DFT results

Within r2SCAN+rVV10, the reaction HfCp2Me2 → C12H15Hf* + H* (by C-H scission; HfCp2Me2 = bis(cyclopentadienyl)dimethylhafnium) on bare Pt(111) (1.07 nm² cell) (remark: its electronic state is in doubt) is found to have a Bader charge of the reacting Pt atom at the transition state of 0.07 e, a Bader charge of the reacting C atom at the transition state of -0.25 e and a Bader charge of the reacting H atom at the transition state of 0.12 e.